DFT results

At the r2SCAN level, Ga on Zn's site next to N on O's site in wurtzite ZnO (space group P63mc) (charge 0) shows a 2-atom average of the Zn net atomic charge (Bader) at 3.8 Å from the defect center of 1.27 e and a Bader atomic charge at a single Zn site (distance to defect centre: 4.1 Å) of 1.27 e.
According to r²SCAN on r²SCAN+rVV10 geometries, a surface Zn atom (bonded to 4 O; 1.8 Å below the adsorbate-free surface's top heavy atom) beside reacted GaEt3 (split into C4H10Ga (on O) and C2H5 (on Ga)) on clean amorphous InGaZnO4 surface (coverage 0.86 per nm²) (remark: one small patch, and a learned potential made the glass; other products may be lower) has a ground-state q_Bader(Zn) of 1.31 e and an atoms-in-molecules (AIM) charge on Zn with the core vacancy present and its charge counted of 1.89 e.